Simulation summary

## Ca2MgAg3 (R-3m)
phonons alone in PBEsol, at 300 K results
electron mean free path at 300 K: 14.1 nm

## KGa2Al2 (I4/mmm)
phonons alone in PBEsol, at 300 K results
electron mean free path at 300 K: 15.0 nm

## PbNbSe2 (P-6m2)
phonons alone in r2SCAN, at 300 K results
electron mean free path at 300 K: 6.7 nm

## TiRuP (P-62m)
phonons alone in PBEsol, at 300 K results
electron mean free path at 300 K: 0.9 nm

## Zr3Ti3NiTe2 (P-62m)
phonons alone in PBEsol, at 300 K results
electron mean free path at 300 K: 3.8 nm

## Co2NiBe5 (P4/mmm)
phonons alone in PBEsol, at 300 K results
electron mean free path at 300 K: 10.4 nm

## Ca2MgCu2 (Immm)
phonons alone in PBEsol, at 300 K results
electron mean free path at 300 K: 10.9 nm

## YbNiPH (P4/nmm)
phonons alone in PBEsol, at 300 K results
electron mean free path at 300 K: 6.2 nm

## Pd5AgP (P4/mmm)
phonons alone in PBEsol, at 300 K results
electron mean free path at 300 K: 13.8 nm

## Hf2PTe (P63/mmc)
phonons alone in r2SCAN, at 300 K results
electron mean free path at 300 K: 6.9 nm

## CaZr2N3 (Immm)
phonons alone in PBEsol, at 300 K results
electron mean free path at 300 K: 6.9 nm

## TiCuGa2 (P4/mmm)
phonons alone in PBEsol, at 300 K results
electron mean free path at 300 K: 11.9 nm

## SrNiPt2Al2 (Cmmm)
phonons alone in PBEsol, at 300 K results
electron mean free path at 300 K: 15.3 nm

## YInAl2 (P4/mmm)
phonons alone in PBEsol, at 300 K results
electron mean free path at 300 K: 13.5 nm

## Li3PdSi (R3m)
phonons alone in PBEsol, at 300 K results
electron mean free path at 300 K: 14.5 nm

## MgNiH3 (Pm-3m)
phonons alone in PBEsol, at 300 K results
electron mean free path at 300 K: 14.0 nm